Computed values

AgAlSnSe4 [I-4] was studied in r2SCAN+rVV10, where its rms displacement along one axis at 0 K (Ag) equals 0.053 Å, its rms displacement along one axis at 0 K (Al) equals 0.055 Å, its rms displacement along one axis at 0 K (Sn) equals 0.040 Å and its rms displacement along one axis at 0 K (Se) equals 0.047 Å. Within r2SCAN+rVV10 with HSE06 band edges, an aluminum atom occupying a titanium lattice site (Al_Ti) in Pb₂Ti₃O₈ [#12] (position 2a, x/a = 0, y/b = 0, z/c = 0) is found to have a transition level above valence band (+1/-1) of 0.29 eV. Within r2SCAN+rVV10, lanthanum monoiodide [#194] is found to have a net moment of 0.00 μB per atom. Within r2SCAN+U, Mg2MnWO6 [R3] is found to have a rms displacement at 298 K (O, c) of 0.078 Å and a rms displacement at 298 K (O, perpendicular to c) of 0.074 Å. Within r²SCAN, CaIrGe [P4/nmm] is found to have a field gradient Vzz (Ir) of 6.87 ×10²¹ V/m² and a field gradient's asymmetry (Ir) of 0.00. Within r2SCAN+rVV10, Ba10Bi3Sb3 [P-62m] is found to have an energy of formation of -1.21 eV per atom. CrTiO₃ [#1] was studied in r2SCAN+U, where its rms displacement at 298 K (Cr, a) equals 0.055 Å, its rms displacement at 298 K (Cr, b) equals 0.054 Å, its rms displacement at 298 K (Cr, c) equals 0.056 Å, its rms displacement at 298 K (Ti, a) equals 0.060 Å, its rms displacement at 298 K (Ti, b) equals 0.059 Å and its rms displacement at 298 K (Ti, c) equals 0.060 Å. Within r2SCAN + SOC, Mo₂CrRh₉ [#123] is found to have an orbital moments (spins along c, Cr) of 0.010 μB and an orbital moments (spins along a, Cr) of 0.001 μB. The 193Ir Mössbauer spectrum of IrAl3 [Cmcm] was studied in r²SCAN, where its quadrupole splitting (Ir) equals 2.88 mm/s, its field gradient Vzz (Ir) equals 16.3 ×10²¹ V/m² and its field gradient's asymmetry (Ir) equals 0.97. Within HSE06 + SOC, free holes in BaSrGe [#62] is found to have a highest power factor over relaxation time (with a coefficient of at least 100 microvolt per K, 900 K) of 17 ×10¹⁰ W/(m K² s). Within r2SCAN+rVV10 with HSE06 band edges, a fluorine atom occupying an oxygen lattice site (F_O) in anti-Ruddlesden–Popper Ca₄Bi₂O (under the most favorable growth conditions for the defect) (remark: further charges may be stable) is found to have a formation energy with Fermi level at valence band top (charge +1) of -0.89 eV and a formation energy with Fermi level at valence band top (charge 0) of 0.53 eV. Co3Pt [I4/mmm] was studied in r2SCAN + SOC, where its magnetic anisotropy constant equals 1.42 MJ/m³, its magnetic anisotropy energy equals 0.14 meV per magnetic atom, its magnetic anisotropy field equals 2.4 T, its magnetic hardness parameter equals 0.89 and its bound on the energy product equals 452 kJ/m³. Measurements on Co3Pt (phase not stated) find a magnetic anisotropy constant of 2 MJ/m³ (K1). A bromine atom occupying an oxygen lattice site (Br_O) in beta-gallia [#12] (atomic position 4i: 0.16, 0, 0.61) was studied in r2SCAN with HSE06 band edges (remark: further charges may be stable), where its transition level above valence band (+1/0) equals 4.15 eV. HfCo [#71] was studied in r2SCAN + SOC, where its magnetic anisotropy constant equals 0.26 MJ/m³ and its magnetic anisotropy energy equals 0.052 meV per magnetic atom. Sr₅Pt₂Ag₂ [#64] was studied in r²SCAN, where its field gradient Vzz (Pt) equals -16.2 ×10²¹ V/m² and its field gradient's asymmetry (Pt) equals 0.14. Within r2SCAN + SOC, Mn2Ni9Ge [P4/mmm] is found to have a magnetic anisotropy constant of 0.0082 MJ/m³ and a magnetic anisotropy energy of 0.0007 meV per magnetic atom. Within r²SCAN, TiV₂Ru₃ [#123] is found to have a quadrupole coupling size (V) of 1.39 MHz and a highest NQR line (V) of 0.298 MHz. Nd₂(C₃H₂O₆)₃·6H₂O [#155] was studied in r2SCAN+rVV10, where its rms displacement at 298 K (Nd, c) equals 0.088 Å, its rms displacement at 298 K (Nd, perpendicular to c) equals 0.091 Å, its rms displacement at 298 K (H, c) equals 0.185 Å, its rms displacement at 298 K (H, perpendicular to c) equals 0.186 Å, its rms displacement at 298 K (C, c) equals 0.107 Å and its rms displacement at 298 K (C, perpendicular to c) equals 0.108 Å. Within r2SCAN with HSE06 band edges, a native copper interstitial (Cuᵢ) in Sr₄Cu₂O₇ [#14] (remark: further charges may be stable) is found to have a transition level above valence band (+3/+1) of 0.27 eV. Sr₆PtAs₂N [#14] was studied in r2SCAN+rVV10, where its energy above hull equals 84 meV/atom, its cohesive energy equals 3.89 eV/atom, its density equals 4.99 g/cm³ and its formation energy with spin-orbit coupling equals -1.000 eV/atom. Au-197 Moessbauer spectrometry of CaPtAuSb₂ [#11] was studied in r²SCAN, where its quadrupole splitting (Au) equals 0.33 mm/s, its field gradient Vzz (Au) equals 3.03 ×10²¹ V/m² and its field gradient's asymmetry (Au) equals 0.26. Within r²SCAN, aluminum orthovanadate [#13] is found to have an electron polaron mass of 5.8 m_e and a hole polaron mass of 2.1 m_e. Within r²SCAN, potassium hexafluoroplatinate(V) [#148] is found to have a spin wave stiffness of 240 meV Å² and an exchange stiffness of 0.84 pJ/m. Within HSE06 + SOC, electrons in anorpiment (As2S3) [P-1] is found to have a Seebeck coefficient at 300 K (doping 1e+18 per cm³) of -564 μV/K and a Seebeck coefficient at 300 K (doping 1e+21 per cm³) of -43 μV/K. PbMnIrO6 [P-31c] was studied in r2SCAN + SOC, where its orbital moments (spins along c, Mn) equals -0.026 μB, its orbital moments (spins along c, Ir) equals -0.028 μB, its orbital moments (spins along c, O) equals 0.014 μB, its orbital moments (spins along [1 −1 0], Ir) equals 0.013 μB and its orbital moments (spins along [1 −1 0], O) equals 0.009 μB. BAs(100) deposited on PrOBr(001) was studied in r2SCAN+rVV10 with HSE06 band edges (remark: 4f levels left out), where its valence offset (film less substrate) equals 3.27 eV and its conduction offset (film less substrate) equals -0.35 eV. BaCaAuSi₃ [#69] was studied in r²SCAN, where its field gradient Vzz (Au) equals 40.9 ×10²¹ V/m², its field gradient's asymmetry (Au) equals 0.08, its quadrupole coupling size (Au) equals 540 MHz and its highest NQR line (Au) equals 270 MHz. Ca₃Au₂ [#127] was studied in r²SCAN, where its field gradient Vzz (Au) equals -8.94 ×10²¹ V/m², its field gradient's asymmetry (Au) equals 0.79, its quadrupole coupling size (Au) equals 118 MHz and its highest NQR line (Au) equals 65.0 MHz. Within r2SCAN + SOC, BiPdSbO₆ [#163] (remark: The undoped crystal's own electrons and holes change the coefficient by 10 μV/K or more up to 10¹⁸ per cm³ at 900 K, and the second set's often at heavier doping and lower temperature too. Those values hang on the gap, and on giving electrons and holes the same relaxation time. r2SCAN usually makes a gap too narrow. HSE06 gives these bands a gap of 2.10 eV) is found to have a undoped Seebeck coefficient with scattering by density of states (600 K) of -56 μV/K. Within r2SCAN+rVV10, SrLaBi [#129] is found to have a spin polarisation at Fermi level of -76 %. Sr2IrCuC [P4/mmm] was studied in r²SCAN, where its quadrupole coupling size (Ir) equals 1816 MHz and its highest NQR line (Ir) equals 908 MHz. Within r²SCAN, BaCaMg2Ni [P4/mmm] is found to have a field gradient Vzz (Mg) of -3.06 ×10²¹ V/m², a field gradient's asymmetry (Mg) of 0.15, a quadrupole coupling size (Mg) of 14.7 MHz and a highest NQR line (Mg) of 4.40 MHz.